Within GGA-PBE, TiC (Fm-3m) (on the lattice of VC) is found to have a Poisson's ratio from the Hill-averaged bulk and shear moduli of 0.253, a longitudinal acoustic velocity (polycrystalline average) of 11.40 km s⁻¹, a polycrystalline shear wave velocity of 6.557 km s⁻¹ and a Debye temperature derived from elastic moduli of 1044 K. Experimentally, unstrained TiC (Fm-3m) has a Poisson's ratio of 0.19 (ceramic, 298 K, hot-pressed, pulse echo overlap), a longitudinal speed of sound of 10.12 km/s (ceramic, ultrasonic pulse-echo), a transverse speed of sound of 6.1 km/s (ceramic, 96% dense, pulse-echo ultrasonic) and a Debye temperature of 940 K (from elastic constants, per gram-atom of alloy).
cubic perovskite PbHfO3 was studied in DFT-LDA, where its Poisson's ratio from the Hill-averaged bulk and shear moduli equals 0.286, its longitudinal acoustic velocity (polycrystalline average) equals 5.506 km s⁻¹, its polycrystalline shear wave velocity equals 3.014 km s⁻¹ and its Debye temperature derived from elastic moduli equals 419.5 K.
beta-NiH was studied in GGA-PBEsol, where its Poisson's ratio from the Hill-averaged bulk and shear moduli equals 0.343, its longitudinal acoustic velocity (polycrystalline average) equals 6.402 km s⁻¹, its polycrystalline shear wave velocity equals 3.129 km s⁻¹ and its Debye temperature derived from elastic moduli equals 570.2 K. Experimentally, it has a Debye temperature of 366 K.
Within r²SCAN, cubic CsCdI3 (Pm-3m) is found to have a Poisson's ratio from the Hill-averaged bulk and shear moduli of 0.290, a longitudinal acoustic velocity (polycrystalline average) of 2.749 km s⁻¹, a polycrystalline shear wave velocity of 1.496 km s⁻¹ and a Debye temperature derived from elastic moduli of 141.9 K.